Relaxed structures from a DFT study of interstitial H at the (011) twin boundary in monoclinic HfO2

They can include metastable forms and reference structures, such as a clean host or a free molecule. Learned potentials proposed many of the starting structures, and made any amorphous part.

A periodic cell (HHf108O216, charge -1), relaxed in r2SCAN:
325
Lattice="9.3556 -7.3571 0 5.9847 7.3571 0 -0.0218 0.1695 32.8333" pbc="T T T"
O 6.637 -4.281 0.238
O 11.751 -4.28 0.236
O 7.508 3.077 0.236
O 4.452 -0.778 0.337
O 9.566 -0.779 0.337
O 14.679 -0.779 0.336
Hf 3.442 1.215 0.348
Hf 8.555 1.215 0.347
Hf 13.669 1.215 0.348
O 9.146 -4.5 0.409
Hf 8.362 -2.575 0.421
O 4.903 2.857 0.409
O 10.017 2.857 0.409
Hf 4.119 4.782 0.42
Hf 9.233 4.783 0.42
O 1.565 0.768 0.97
O 6.679 0.767 0.969
O 11.792 0.767 0.969
O 7.24 -1.793 1.867
O 12.353 -1.793 1.866
O 8.112 5.565 1.866
O 8.559 -6.237 2.174
Hf 10.316 -4.839 2.195
O 4.508 -2.733 2.196
O 9.621 -2.733 2.197
O 4.317 1.12 2.174
O 9.431 1.12 2.173
Hf 6.074 2.518 2.194
Hf 11.188 2.518 2.193
O 5.379 4.625 2.195
Hf 5.614 -0.7 2.393
Hf 10.728 -0.701 2.392
Hf 6.485 6.656 2.392
O 6.92 -4.252 3.075
O 2.678 3.105 3.075
O 7.792 3.105 3.073
O 1.49 0.796 3.431
O 6.605 0.797 3.43
O 11.717 0.796 3.43
Hf 8.073 -2.622 3.705
Hf 13.187 -2.622 3.704
Hf 8.945 4.735 3.704
O 3.999 -0.691 3.947
O 9.114 -0.691 3.947
O 14.226 -0.691 3.947
O 9.208 -4.475 4.117
Hf 3.355 1.343 4.092
Hf 8.47 1.343 4.09
Hf 13.582 1.343 4.092
O 4.967 2.882 4.115
O 10.08 2.883 4.117
O 6.3 -1.728 4.222
O 11.413 -1.729 4.222
O 7.17 5.627 4.221
O 3.594 -2.554 5.743
O 8.706 -2.555 5.744
O 2.28 2.099 5.665
O 7.396 2.101 5.662
O 12.507 2.098 5.665
O 4.465 4.802 5.743
Hf 5.194 -1.065 5.798
Hf 10.309 -1.067 5.798
Hf 6.067 6.291 5.798
O 8.771 -6.387 5.901
O 4.53 0.972 5.9
O 9.643 0.971 5.901
Hf 9.847 -4.427 6.161
Hf 5.606 2.933 6.159
Hf 10.719 2.932 6.16
O 1.823 -0.475 6.718
O 6.932 -0.474 6.725
O 12.046 -0.475 6.723
O 5.882 -2.832 6.776
O 10.994 -2.832 6.778
O 6.754 4.527 6.778
Hf 2.96 1.094 7.406
Hf 8.072 1.097 7.401
Hf 13.188 1.094 7.407
O 8.284 -4.32 7.66
Hf 7.644 -2.276 7.67
Hf 12.759 -2.276 7.67
O 4.041 3.037 7.659
O 9.158 3.043 7.664
Hf 8.519 5.085 7.672
O 4.1 -0.788 7.79
O 9.21 -0.79 7.788
O 14.324 -0.791 7.789
O 10.556 -5.374 7.972
O 6.318 1.995 7.967
O 11.432 1.991 7.974
O 6.497 -1.654 9.253
O 11.619 -1.644 9.251
O 7.379 5.722 9.25
O 3.607 1.139 9.439
O 8.723 1.142 9.431
O 13.833 1.141 9.438
Hf 9.418 -4.738 9.542
Hf 5.172 2.623 9.535
Hf 10.292 2.627 9.54
O 3.675 -2.683 9.573
O 8.779 -2.692 9.561
O 4.537 4.664 9.565
Hf 9.865 -0.752 9.804
Hf 4.746 -0.742 9.815
Hf 5.616 6.609 9.811
O 11.182 -4.185 10.448
O 6.933 3.187 10.445
O 6.054 -4.168 10.467
O 0.773 0.823 10.501
O 5.903 0.829 10.465
O 10.999 0.822 10.495
Hf 7.216 -2.585 11.047
Hf 12.33 -2.594 11.054
Hf 8.081 4.778 11.053
O 3.18 -0.624 11.325
O 8.293 -0.626 11.321
O 13.396 -0.63 11.32
Hf 2.51 1.405 11.418
Hf 7.64 1.414 11.372
Hf 12.739 1.407 11.419
O 8.356 -4.458 11.481
O 4.117 2.886 11.488
O 9.225 2.905 11.474
O 10.536 -1.764 11.554
O 5.474 -1.672 11.601
O 6.301 5.619 11.559
O 10.764 -5.298 13.009
O 6.504 1.997 12.985
O 11.631 2.052 13.001
O 12.951 -2.551 13.102
O 7.838 -2.539 13.105
Hf 9.476 -1.022 13.121
O 8.72 4.827 13.099
Hf 5.201 6.342 13.127
Hf 4.32 -1.021 13.151
O 3.696 1.015 13.302
O 8.835 1.022 13.251
O 13.929 1.024 13.274
Hf 8.995 -4.418 13.509
Hf 4.728 2.941 13.52
Hf 9.874 2.973 13.5
O 1.062 -0.467 13.838
O 11.324 -0.463 13.786
O 5.04 -2.8 14.101
O 6.096 -0.473 14.085
O 5.893 4.553 14.109
O 10.123 -2.767 14.152
Hf 7.305 1.092 14.741
Hf 12.306 1.034 14.835
Hf 2.078 1.034 14.851
O 7.431 -4.304 15.011
Hf 6.773 -2.272 14.993
Hf 11.854 -2.175 15.028
O 3.202 3.08 15.036
O 8.291 3.063 14.983
Hf 7.566 5.166 15.045
O 3.335 -0.818 15.061
O 8.439 -0.769 15.052
O 13.613 -0.791 15.053
O 9.808 -5.234 15.365
O 5.609 2.123 15.393
O 10.685 2.149 15.358
O 11.23 -0.422 16.235
O 1.034 -0.443 16.309
H 5.718 0.854 16.367
O 6.034 -0.017 16.712
Hf 8.703 -4.425 16.819
O 7.887 -2.502 16.799
O 12.986 -2.478 16.83
Hf 9.491 2.841 16.803
Hf 4.431 2.98 16.822
O 8.75 4.782 16.837
O 5.387 -2.515 16.882
Hf 4.107 -0.899 16.903
Hf 9.373 -0.894 16.882
Hf 14.472 -0.847 16.897
O 3.225 1.126 16.873
O 8.377 1.114 16.851
O 13.461 1.125 16.882
O 10.395 -2.751 16.986
O 6.138 4.601 16.959
O 10.694 2.145 18.248
O 9.788 -5.26 18.289
O 5.525 2.13 18.301
Hf 6.661 -2.358 18.593
Hf 11.77 -2.357 18.588
O 3.069 -0.86 18.646
O 8.199 -0.862 18.614
O 13.303 -0.836 18.649
Hf 7.5 4.969 18.584
O 7.391 -4.335 18.669
O 3.13 3.009 18.657
O 8.238 2.979 18.673
Hf 7.142 1.018 18.801
Hf 2.08 1.058 18.825
Hf 12.314 1.062 18.812
O 10.799 -0.519 18.994
O 6.574 6.821 19.041
O 5.783 -0.551 19.251
O 5.008 -2.914 19.694
O 10.157 -2.901 19.749
O 5.896 4.458 19.742
Hf 8.949 -4.476 20.148
Hf 4.691 2.877 20.14
Hf 9.794 2.866 20.13
O 3.623 0.969 20.378
O 8.726 0.966 20.353
O 13.846 0.988 20.367
Hf 4.229 -1.087 20.497
Hf 9.34 -1.071 20.459
Hf 5.104 6.288 20.468
O 7.78 -2.528 20.562
O 12.884 -2.523 20.555
O 11.468 1.742 20.647
O 8.63 4.812 20.553
O 10.611 -5.599 20.661
O 6.372 1.782 20.654
O 5.492 -1.51 22.02
O 10.632 -1.446 21.983
O 6.389 5.897 21.993
O 8.293 -4.48 22.168
Hf 7.583 1.411 22.241
O 4.047 2.88 22.17
O 9.167 2.87 22.159
O 8.247 -0.615 22.35
Hf 2.48 1.412 22.259
Hf 12.699 1.414 22.251
O 3.133 -0.618 22.366
O 13.367 -0.609 22.352
Hf 7.157 -2.57 22.587
Hf 12.262 -2.563 22.579
Hf 8.02 4.786 22.582
O 5.925 -4.125 23.011
O 11.033 -4.115 23.005
O 6.796 3.235 23.013
O 0.819 0.869 23.346
O 5.923 0.862 23.33
O 11.045 0.867 23.344
Hf 4.713 -0.689 23.823
Hf 9.823 -0.68 23.81
Hf 5.585 6.676 23.813
O 3.612 -2.644 24.047
O 8.735 -2.637 24.044
O 4.486 4.721 24.04
Hf 9.386 -4.67 24.12
Hf 5.141 2.687 24.116
Hf 10.255 2.685 24.117
O 3.578 1.225 24.229
O 8.691 1.224 24.224
O 13.805 1.226 24.224
O 6.376 -1.759 24.402
O 11.482 -1.757 24.392
O 7.238 5.595 24.397
O 10.625 -5.09 25.674
O 6.379 2.261 25.672
O 11.494 2.267 25.674
O 4.059 -0.722 25.848
O 9.174 -0.717 25.845
O 14.285 -0.719 25.844
Hf 12.721 -2.18 25.949
O 8.265 -4.211 26.032
Hf 7.612 -2.18 25.957
O 4.022 3.147 26.029
O 9.134 3.143 26.033
Hf 8.477 5.174 25.953
Hf 2.925 1.189 26.259
Hf 8.039 1.189 26.257
Hf 13.152 1.19 26.257
O 1.701 -0.361 26.715
O 6.817 -0.361 26.72
O 11.929 -0.36 26.715
O 5.964 -2.732 27.075
O 11.076 -2.731 27.07
O 6.833 4.624 27.072
Hf 9.844 -4.284 27.491
Hf 5.6 3.072 27.489
Hf 10.715 3.073 27.49
O 8.745 -6.234 27.715
O 4.502 1.123 27.716
O 9.616 1.123 27.716
Hf 5.164 -0.901 27.816
Hf 10.278 -0.899 27.814
Hf 6.034 6.457 27.814
O 3.589 -2.363 27.904
O 8.705 -2.362 27.905
O 4.46 4.995 27.902
O 2.12 1.959 28.079
O 7.233 1.96 28.078
O 12.346 1.959 28.078
O 6.397 -1.216 29.41
O 11.511 -1.215 29.408
O 7.268 6.142 29.408
O 9.217 -4.318 29.508
O 4.974 3.039 29.506
O 10.088 3.039 29.508
Hf 7.654 -5.767 29.603
Hf 3.412 1.59 29.604
Hf 8.525 1.59 29.603
O 4.026 -0.465 29.704
O 9.139 -0.465 29.704
O 14.253 -0.465 29.703
Hf 8.048 -2.357 29.922
Hf 13.161 -2.358 29.92
Hf 8.919 5 29.921
O 6.838 -3.93 30.304
O 11.951 -3.93 30.303
O 7.709 3.428 30.304
O 1.958 1.05 31.047
O 7.071 1.05 31.047
O 12.184 1.05 31.047
Hf 5.566 -0.534 31.257
Hf 10.679 -0.534 31.256
Hf 6.437 6.823 31.256
O 8.822 -5.991 31.424
O 4.489 -2.501 31.381
O 9.603 -2.501 31.381
O 4.58 1.367 31.424
O 9.694 1.366 31.424
O 5.36 4.856 31.38
Hf 10.358 -4.477 31.5
Hf 6.116 2.88 31.499
Hf 11.229 2.88 31.499
O 7.201 -1.595 31.788
O 12.314 -1.595 31.786
O 8.072 5.762 31.787

A periodic cell (HHf108O216, charge -1), relaxed in r2SCAN:
325
Lattice="9.3556 -7.3571 0 5.9847 7.3571 0 -0.0218 0.1695 32.8333" pbc="T T T"
O 6.628 -4.23 0.218
O 11.741 -4.23 0.218
O 7.499 3.127 0.219
O 4.438 -0.731 0.324
O 9.551 -0.731 0.324
O 14.665 -0.731 0.324
Hf 3.427 1.264 0.333
Hf 8.541 1.264 0.334
Hf 13.654 1.264 0.333
O 9.134 -4.452 0.396
Hf 3.232 -2.528 0.407
Hf 8.345 -2.528 0.408
O 4.892 2.905 0.396
O 10.005 2.905 0.396
Hf 4.102 4.829 0.408
O 1.551 0.819 0.958
O 6.664 0.818 0.958
O 11.778 0.818 0.958
O 7.22 -1.747 1.853
O 12.333 -1.747 1.853
O 8.091 5.61 1.852
O 8.54 -6.191 2.162
Hf 10.294 -4.793 2.185
O 4.487 -2.687 2.185
O 9.6 -2.687 2.186
O 4.298 1.167 2.162
O 9.411 1.167 2.162
Hf 6.053 2.564 2.185
Hf 11.166 2.564 2.185
O 5.357 4.671 2.185
Hf 5.594 -0.655 2.381
Hf 10.707 -0.655 2.381
Hf 6.465 6.702 2.38
O 6.899 -4.207 3.063
O 2.657 3.15 3.063
O 7.77 3.15 3.064
O 1.469 0.841 3.42
O 6.582 0.841 3.42
O 11.696 0.841 3.419
Hf 8.051 -2.576 3.694
Hf 13.164 -2.577 3.693
Hf 8.923 4.781 3.693
O 3.978 -0.645 3.935
O 9.091 -0.646 3.935
O 14.204 -0.646 3.935
O 9.186 -4.431 4.107
Hf 3.333 1.388 4.081
Hf 8.447 1.388 4.082
Hf 13.56 1.388 4.082
O 4.945 2.927 4.106
O 10.058 2.927 4.106
O 6.277 -1.685 4.21
O 11.39 -1.684 4.211
O 7.148 5.673 4.21
O 3.569 -2.51 5.731
O 8.682 -2.51 5.734
O 2.255 2.146 5.654
O 7.369 2.143 5.655
O 12.482 2.143 5.654
O 4.438 4.845 5.733
Hf 5.171 -1.02 5.788
Hf 10.282 -1.022 5.788
Hf 6.04 6.333 5.786
O 8.745 -6.344 5.892
O 4.504 1.017 5.89
O 9.618 1.015 5.89
Hf 9.821 -4.383 6.152
Hf 5.58 2.975 6.151
Hf 10.695 2.976 6.151
O 1.794 -0.431 6.708
O 6.91 -0.43 6.71
O 12.019 -0.434 6.715
O 5.855 -2.786 6.771
O 10.967 -2.788 6.77
O 6.728 4.569 6.766
Hf 2.931 1.139 7.395
Hf 8.049 1.141 7.399
Hf 13.157 1.136 7.397
O 8.254 -4.273 7.652
Hf 7.619 -2.227 7.664
Hf 12.729 -2.234 7.664
O 4.017 3.083 7.654
O 9.129 3.083 7.651
Hf 8.493 5.128 7.656
O 14.296 -0.754 7.779
O 4.074 -0.745 7.775
O 9.187 -0.743 7.781
O 10.527 -5.328 7.963
O 6.287 2.028 7.964
O 11.4 2.029 7.961
O 6.485 -1.584 9.245
O 11.595 -1.601 9.249
O 7.349 5.766 9.236
O 3.578 1.179 9.423
O 8.689 1.188 9.431
O 13.8 1.18 9.424
Hf 9.374 -4.688 9.528
O 3.646 -2.641 9.546
Hf 5.148 2.662 9.533
Hf 10.262 2.667 9.533
O 8.751 -2.643 9.557
O 4.509 4.706 9.57
Hf 4.724 -0.7 9.798
Hf 9.832 -0.702 9.804
Hf 5.582 6.644 9.795
O 6.038 -4.127 10.438
O 11.138 -4.135 10.435
O 6.906 3.235 10.442
O 0.728 0.864 10.482
O 5.859 0.873 10.498
O 10.973 0.869 10.486
Hf 8.076 4.827 11.029
Hf 7.191 -2.534 11.053
Hf 12.291 -2.549 11.051
O 3.151 -0.581 11.313
O 8.272 -0.57 11.32
O 13.373 -0.579 11.319
Hf 2.451 1.439 11.388
Hf 7.599 1.464 11.411
Hf 12.702 1.466 11.412
O 8.323 -4.41 11.475
O 4.055 2.916 11.466
O 9.2 2.949 11.47
O 5.401 -1.7 11.551
O 10.52 -1.7 11.556
O 6.29 5.676 11.562
O 10.727 -5.261 12.993
O 11.597 2.11 12.993
O 6.476 2.167 12.989
O 7.835 -2.477 13.097
O 12.993 -2.521 13.114
Hf 4.32 -0.984 13.127
Hf 9.441 -0.951 13.129
O 8.678 4.859 13.097
Hf 5.174 6.431 13.102
O 3.649 1.051 13.28
O 8.773 1.091 13.281
O 13.902 1.077 13.273
H 6.64 4.034 13.414
Hf 8.96 -4.329 13.511
Hf 4.59 2.901 13.495
Hf 9.828 3.017 13.516
O 6.172 -0.39 13.802
O 11.326 -0.421 13.796
O 1.038 -0.428 13.87
O 6.017 4.526 13.992
O 5.012 -2.722 14.12
O 10.135 -2.718 14.123
Hf 7.177 1.098 14.841
Hf 12.29 1.09 14.832
Hf 2.036 1.091 14.857
O 7.403 -4.224 15.015
Hf 6.713 -2.117 15.046
O 13.655 -0.802 15.044
O 3.131 3.112 15.035
O 8.274 3.149 15.049
Hf 11.827 -2.122 15.062
O 3.375 -0.744 15.081
O 8.485 -0.732 15.05
Hf 7.647 5.299 15.168
O 9.778 -5.162 15.345
O 5.523 2.184 15.331
O 10.666 2.182 15.345
O 11.25 -0.361 16.249
O 1.05 -0.29 16.331
O 6.144 -0.335 16.262
Hf 8.651 -4.395 16.794
O 7.916 -2.46 16.823
O 13.047 -2.478 16.838
Hf 4.414 2.939 16.803
Hf 9.548 2.961 16.799
O 5.34 -2.673 16.926
O 10.44 -2.671 16.941
Hf 4.289 -0.798 16.927
Hf 9.361 -0.817 16.884
Hf 14.494 -0.801 16.905
O 3.247 1.172 16.887
O 8.353 1.171 16.875
O 13.454 1.163 16.854
O 6.247 4.711 16.868
O 8.823 4.907 16.877
O 9.79 -5.198 18.258
O 5.568 2.167 18.256
O 10.671 2.153 18.264
Hf 6.66 -2.325 18.558
Hf 11.771 -2.323 18.557
O 8.173 -0.797 18.63
O 13.287 -0.795 18.63
Hf 7.535 5.041 18.583
O 7.378 -4.315 18.66
O 3.056 -0.786 18.65
O 3.141 3.046 18.673
O 8.254 3.046 18.666
Hf 2.067 1.097 18.796
Hf 7.201 1.103 18.794
Hf 12.305 1.096 18.805
O 5.663 -0.488 18.963
O 10.79 -0.492 18.984
O 6.543 6.869 19
O 5.034 -2.859 19.719
O 10.154 -2.863 19.725
O 5.895 4.496 19.699
Hf 8.945 -4.439 20.124
Hf 4.701 2.914 20.131
Hf 9.818 2.917 20.127
Hf 9.345 -1.032 20.446
O 3.622 1.027 20.356
O 8.737 1.022 20.354
O 13.847 1.023 20.356
O 7.778 -2.482 20.538
O 12.89 -2.481 20.542
Hf 4.23 -1.028 20.45
O 8.643 4.877 20.541
Hf 5.097 6.327 20.451
O 10.599 -5.579 20.639
O 6.359 1.777 20.638
O 11.472 1.777 20.641
O 5.524 -1.404 21.968
O 10.634 -1.405 21.97
O 6.388 5.942 21.969
O 8.293 -4.433 22.147
O 4.05 2.925 22.148
O 9.162 2.924 22.146
Hf 2.476 1.458 22.238
Hf 7.59 1.457 22.239
Hf 12.705 1.459 22.241
O 3.138 -0.568 22.337
O 8.252 -0.568 22.336
O 13.364 -0.567 22.339
Hf 7.154 -2.518 22.564
Hf 12.265 -2.518 22.565
Hf 8.024 4.837 22.568
O 5.917 -4.069 22.979
O 11.032 -4.071 22.98
O 6.788 3.286 22.98
O 0.82 0.914 23.331
O 5.935 0.916 23.333
O 11.048 0.916 23.334
Hf 4.713 -0.634 23.796
Hf 9.825 -0.633 23.796
Hf 5.583 6.722 23.796
O 3.618 -2.589 24.024
O 8.731 -2.589 24.023
O 4.487 4.767 24.024
Hf 9.385 -4.621 24.102
Hf 5.143 2.736 24.103
Hf 10.257 2.737 24.103
O 3.578 1.276 24.206
O 8.691 1.276 24.206
O 13.805 1.276 24.207
O 6.368 -1.716 24.376
O 11.48 -1.715 24.377
O 7.239 5.641 24.377
O 10.624 -5.037 25.656
O 6.382 2.321 25.657
O 11.495 2.321 25.657
O 4.056 -0.669 25.826
O 9.169 -0.669 25.826
O 14.282 -0.67 25.825
Hf 7.605 -2.131 25.936
Hf 12.718 -2.131 25.936
Hf 8.477 5.226 25.937
O 8.262 -4.161 26.014
O 4.019 3.195 26.014
O 9.133 3.195 26.014
Hf 2.923 1.239 26.242
Hf 8.036 1.239 26.242
Hf 13.149 1.239 26.242
O 1.697 -0.311 26.697
O 6.81 -0.31 26.696
O 11.924 -0.31 26.697
O 5.96 -2.681 27.057
O 11.073 -2.682 27.057
O 6.831 4.676 27.058
Hf 9.839 -4.234 27.475
Hf 5.597 3.123 27.475
Hf 10.71 3.123 27.475
O 8.742 -6.183 27.699
O 4.5 1.174 27.699
O 9.613 1.174 27.699
Hf 5.159 -0.849 27.798
Hf 10.272 -0.85 27.798
Hf 6.03 6.508 27.798
O 3.585 -2.311 27.888
O 8.699 -2.311 27.888
O 4.456 5.046 27.887
O 2.115 2.008 28.061
O 7.228 2.008 28.061
O 12.342 2.008 28.061
O 6.389 -1.163 29.394
O 11.502 -1.164 29.394
O 7.26 6.194 29.394
O 9.208 -4.269 29.491
O 4.965 3.089 29.492
O 10.079 3.089 29.492
Hf 7.646 -5.718 29.589
Hf 3.404 1.639 29.589
Hf 8.517 1.639 29.589
O 4.017 -0.415 29.689
O 9.131 -0.415 29.689
O 14.244 -0.415 29.689
Hf 8.038 -2.308 29.905
Hf 13.152 -2.308 29.905
Hf 8.91 5.05 29.906
O 6.827 -3.88 30.286
O 11.94 -3.88 30.286
O 7.698 3.477 30.286
O 1.95 1.1 31.036
O 7.063 1.1 31.036
O 12.177 1.1 31.036
Hf 5.554 -0.485 31.243
Hf 10.668 -0.485 31.243
Hf 6.425 6.872 31.243
O 8.813 -5.941 31.41
O 4.477 -2.452 31.367
O 9.59 -2.452 31.367
O 4.571 1.416 31.41
O 9.684 1.416 31.41
O 5.348 4.905 31.367
Hf 10.348 -4.427 31.486
Hf 6.106 2.93 31.486
Hf 11.22 2.93 31.486
O 7.189 -1.546 31.772
O 12.303 -1.546 31.771
O 8.06 5.811 31.771
